(111) face of bare copper, ordered monolayer of the thiol C11H25NS (R-SH → RS* + ½ H2, R = 11-aminoundecyl), coverage 3.64 molecules nm⁻², 1 per surface cell; optB88-vdW on rev-vdW-DF2 geometries (remark: not checked against measurements; noisy by about 0.05 eV); work function of the uncoated surface: 5.08 eV